Computed values

Task: estimate the r²SCAN result for Hf2CrMn3 (R-3m) (remark: doubtful).
Answer: mean atomic volume 15.5 A^3/atom

Task: estimate the PBEsol result for Ba2 Cu1 O3 (Immm, no. 71) (-0.5% [001] uniaxial strain).
Answer: density of states within about 0.2 eV of the Fermi energy 0.115 states/eV per atom, strain energy 0.172 meV atom⁻¹ and tension-positive uniaxial stress -0.673 GPa

Q: What does r²SCAN give for Ge2BiSbSe5 (Cm)?
A: The calculated energy band gap is 0.24 eV.

Q: What does PET-MAD-S 1.6 (machine-learned potential) give for ordered BaAs2.25P0.75 (P1, no. 1)?
A: The mean atomic volume is 28.0 A^3/atom.